Calculated properties

Formula	Case	Method	Remark	Result
the aqueous cleavage of the Si-O bond of Si(NH2)3-OSiH3 (a cluster model of silicon oxynitride) by HF with HCl	3 further explicit waters, etchant at 1 mol/L, its parts already together, associative path	ωB97M-V/C-PCM//B3LYP-D4	this method missed its lab check; in ωB97M-V/SMD it lies below a neighboring minimum, so is no barrier from that side	Gibbs free energy of TS3 (H transfer) relative to the separated reactants at 25 °C -87.2 kJ mol⁻¹; Gibbs energy at 25 °C of the fifth transition state, in which the silicon–oxygen bond breaks, measured from the separate reactants -74.7 kJ mol⁻¹
the aqueous cleavage of the Si-N bond of Si(OH)F2-NHSiH3 (a cluster model of silicon nitride) by H3PO4 with H3O⁺	3 further explicit waters, etchant at 1 mol/L, its parts already together, associative path	ωB97M-V/C-PCM//B3LYP-D4	this method missed its lab check; no saddle was found, so a constrained structure stands in for it	ΔG‡ for Si-N bond cleavage via TS3 measured from the separated reactants at 25 °C 41.6 kJ mol⁻¹
cleavage of the Si-H bond in SiH(OH)2-H by aqueous F⁻	3 further explicit waters, etchant at 1 mol/L, associative path	DLPNO-CCSD(T)/CBS//B3LYP-D4 plus ωB97M-V/SMD solvation	this method missed its lab check; in ωB97M-V/SMD it lies below a neighboring minimum, so is no barrier from that side	Gibbs free energy of TS3 (H transfer) relative to the separated reactants at 25 °C 55.8 kJ mol⁻¹
In-As bond breaking by HBr(aq) in InAs modeled as an In(OH)2(H2O)-AsH2 cluster	3 further explicit waters, etchant at 1 mol/L, its parts already together, a path on which the metal first binds the new group	DLPNO-CCSD(T)/CBS//B3LYP-D4 plus ωB97M-V/SMD solvation	this method missed its lab check; in ωB97M-V/SMD it lies below a neighboring minimum, so is no barrier from that side; includes the metal's uptake of water; the metal may hold too few waters	ΔG‡ for In-As bond cleavage via TS3 measured from the separated reactants at 25 °C -24.3 kJ mol⁻¹